DFT results

r2SCAN meta-GGA run on amorphous multicomponent oxide with In, Ga and Zn cations in a mole ratio of 3:1:1, In atom (with a share of the trapped electrons; neighbours O at 2.13, 2.19, 2.21 and 2.24 Å; nearest metal In at 2.80 Å; 3.03 Å from the defect) at interstitial H (charge -1; as a hydroxyl; nearest metals Zn at 2.3 Å, In at 2.4 Å, In at 2.5 Å, In at 3.0 Å and In at 3.2 Å) (remark: such values missed their lab check, which had only other elements; a learned potential made the glass; it may ionize in a larger cell; metals trap two of the electrons, and in HSE06 such forms are almost never as stable as charge +1) finished: nuclear quadrupole interaction constant C_Q(¹¹⁵In) = 278 MHz, asymmetry parameter of the nuclear quadrupole interaction = 0.26
LAK on r2SCAN geometries run on amorphous InZnO_x (In/Zn = 2/1), In atom (bonded to 5 O; 3.96 Å from the defect) at an O vacancy holding one H (charge +1; as H on metal; the missing O was bonded to 4 In; nearest metals In at 1.9 Å, In at 2.4 Å, In at 2.4 Å, In at 2.8 Å and Zn at 3.5 Å) (remark: such values missed their lab check, which had only other elements; a learned potential made the glass) finished: nuclear quadrupole interaction constant C_Q(¹¹⁵In) = 419 MHz
LAK on r2SCAN geometries run on amorphous In-Ga-Zn oxide (In:Ga:Zn = 2:3:1), In atom (bonded to 5 O; to 6 O without the defect; 2.81 Å from the defect) at interstitial H (charge -1; as H on metal; nearest metals In at 1.9 Å, In at 1.9 Å, In at 2.8 Å, Ga at 3.0 Å and Ga at 3.1 Å) (remark: such values missed their lab check, which had only other elements; a learned potential made the glass; usually not the lowest form at this charge; includes a lasting rearrangement of the glass) finished: nuclear quadrupole interaction constant C_Q(¹¹⁵In) = 220 MHz
r2SCAN with semicore states run on amorphous In-Ga oxide (In:Ga = 1:2), In atom (bonded to 6 O at 2.11 to 2.29 Å) (the lower in coupling of 2 such), defect-free, quenched sample 5 (remark: such values missed their lab check, which had only other elements; a learned potential made the glass) finished: nuclear quadrupole interaction constant C_Q(¹¹⁵In) = -132 MHz
LAK on r2SCAN geometries run on amorphous multicomponent oxide with In, Ga and Zn cations in a mole ratio of 2:1:1, In atom (bonded to 6 O at 2.16 to 2.36 Å), defect-free quenched configuration #8 (remark: such values missed their lab check, which had only other elements; a learned potential made the glass) finished: nuclear quadrupole interaction constant C_Q(¹¹⁵In) = -166 MHz
r2SCAN meta-GGA run on amorphous multicomponent oxide with In, Ga and Zn cations in a mole ratio of 10:1:1, In atom (bonded to 6 O; 2.99 Å from the defect) at interstitial H (charge +1; as a hydroxyl; nearest metals In at 2.8 Å, In at 2.9 Å, In at 2.9 Å, In at 3.0 Å and In at 3.0 Å) (remark: such values missed their lab check, which had only other elements; a learned potential made the glass; includes a lasting rearrangement of the glass) finished: nuclear quadrupole interaction constant C_Q(¹¹⁵In) = -142 MHz, asymmetry parameter of the nuclear quadrupole interaction = 0.31
r2SCAN with semicore states run on amorphous In-Zn oxide (In:Zn = 1:5), In atom (bonded to 4 O at 2.03 to 2.10 Å), defect-free, quenched sample 6 (remark: such values missed their lab check, which had only other elements; a learned potential made the glass) finished: nuclear quadrupole interaction constant C_Q(¹¹⁵In) = 265 MHz
LAK on r2SCAN geometries run on amorphous In-Ga oxide (In:Ga = 1:1), In atom (bonded to 5 O; 3.89 Å from the defect) at an O vacancy holding one H (charge +1; as H on metal; the missing O was bonded to 3 Ga; nearest metals Ga at 1.7 Å, Ga at 2.0 Å, Ga at 2.3 Å, Ga at 3.3 Å and In at 3.5 Å) (remark: such values missed their lab check, which had only other elements; a learned potential made the glass) finished: nuclear quadrupole interaction constant C_Q(¹¹⁵In) = -275 MHz
LAK on r2SCAN geometries run on amorphous In2O3, In atom (bonded to 4 O; to 5 O without the defect; 2.19 Å from the defect) at an O vacancy with one H 3.8 Å away (charge -1; as H on metal; the missing O was bonded to 3 In; the metals nearest to the vacant site are In at 1.8 Å, In at 1.9 Å, In at 2.2 Å, In at 3.5 Å and In at 3.5 Å) (remark: such values missed their lab check, which had only other elements; a learned potential made the glass; it may ionize in a larger cell; metals trap two of the electrons, and in HSE06 such forms are almost never as stable as charge +1) finished: nuclear quadrupole interaction constant C_Q(¹¹⁵In) = -365 MHz
LAK on r2SCAN geometries run on amorphous multicomponent oxide with In, Ga and Zn cations in a mole ratio of 3:2:1, In atom (bonded to 6 O at 2.05 to 2.55 Å), defect-free quenched configuration #6 (remark: such values missed their lab check, which had only other elements; a learned potential made the glass; the sign means little, as η is near 1) finished: nuclear quadrupole interaction constant C_Q(¹¹⁵In) = 277 MHz
LAK on r2SCAN geometries run on amorphous multicomponent oxide with In, Ga and Zn cations in a mole ratio of 5:1:6, In atom (bonded to 6 O; 3.77 Å from the defect) at an O vacancy holding one H (charge -1; as H on metal; the missing O was bonded to 3 In and 1 Ga; nearest metals In at 2.2 Å, In at 2.6 Å, Ga at 2.7 Å, In at 2.8 Å and In at 3.3 Å) (remark: such values missed their lab check, which had only other elements; a learned potential made the glass; it may ionize in a larger cell; metals trap two of the electrons, and in HSE06 such forms are almost never as stable as charge +1) finished: nuclear quadrupole interaction constant C_Q(¹¹⁵In) = 204 MHz
r2SCAN with semicore states run on amorphous InGaO_x (In/Ga = 2/1), In atom (bonded to 7 O at 2.06 to 2.52 Å), defect-free quenched configuration #7 (remark: such values missed their lab check, which had only other elements; a learned potential made the glass) finished: nuclear quadrupole interaction constant C_Q(¹¹⁵In) = -164 MHz
HSE06 on r2SCAN geometries run on amorphous InZnO_x (In/Zn = 1/2), In atom (bonded to 5 O; to 6 O without the defect; 2.36 Å from the defect) at an O vacancy (charge +2; the missing O was bonded to 2 In and 2 Zn; nearest metals In at 2.4 Å, In at 2.4 Å, Zn at 2.5 Å, Zn at 2.5 Å and Zn at 2.8 Å) (remark: such values missed their lab check, which had only other elements; a learned potential made the glass; includes a lasting rearrangement of the glass) finished: nuclear quadrupole interaction constant C_Q(¹¹⁵In) = -237 MHz
HSE06 on r2SCAN geometries run on amorphous In-Zn oxide (In:Zn = 1:1), In atom (neighbours O at 2.08, 2.08, 2.09 and 2.15 Å; nearest metal Zn at 3.27 Å; 1.75 Å from the defect) at an O vacancy (charge +2; the missing O was bonded to 4 In; nearest metals In at 1.7 Å, In at 2.5 Å, In at 2.7 Å, In at 2.7 Å and Zn at 3.5 Å) (remark: such values missed their lab check, which had only other elements; a learned potential made the glass; the structure isn't a minimum in HSE06) finished: nuclear quadrupole interaction constant C_Q(¹¹⁵In) = 219 MHz, asymmetry parameter of the nuclear quadrupole interaction = 0.56
HSE06 on r2SCAN geometries run on amorphous InGaO_x (In/Ga = 3/1), In atom (bonded to 6 O; 2.57 Å from the defect) at interstitial H (charge -1; as a hydroxyl; nearest metals In at 2.4 Å, In at 2.6 Å, In at 2.8 Å, In at 2.8 Å and In at 3.5 Å) (remark: such values missed their lab check, which had only other elements; a learned potential made the glass; it may ionize in a larger cell; metals trap two of the electrons, and in HSE06 such forms are almost never as stable as charge +1; includes a lasting rearrangement of the glass) finished: nuclear quadrupole interaction constant C_Q(¹¹⁵In) = 295 MHz
LAK on r2SCAN geometries run on low-density a-InGaZnO₄ model with ρ = 4.75 g·cm⁻³, In atom (bonded to 5 O; 3.20 Å from the defect) at an O vacancy (charge +2; the missing O was bonded to 2 In and 1 Ga; nearest metals Ga at 2.1 Å, In at 2.3 Å, In at 3.2 Å, In at 3.2 Å and Zn at 4.0 Å) (remark: such values missed their lab check, which had only other elements; a learned potential made the glass; includes a lasting rearrangement of the glass) finished: nuclear quadrupole interaction constant C_Q(¹¹⁵In) = -252 MHz
r2SCAN with semicore states run on amorphous In-Zn oxide (In:Zn = 5:1), In atom (bonded to 6 O at 2.10 to 2.49 Å), defect-free, quenched sample 3 (remark: such values missed their lab check, which had only other elements; a learned potential made the glass) finished: nuclear quadrupole interaction constant C_Q(¹¹⁵In) = 339 MHz
HSE06 on r2SCAN geometries run on amorphous multicomponent oxide with In, Ga and Zn cations in a mole ratio of 1:3:6, In atom (bonded to 5 O; 3.18 Å from the defect) at interstitial H (charge -1; as a hydroxyl; nearest metals Zn at 2.5 Å, Zn at 2.6 Å, In at 2.7 Å, In at 2.8 Å and In at 3.1 Å) (remark: such values missed their lab check, which had only other elements; a learned potential made the glass; metals trap two of the electrons, and in HSE06 such forms are almost never as stable as charge +1) finished: nuclear quadrupole interaction constant C_Q(¹¹⁵In) = 183 MHz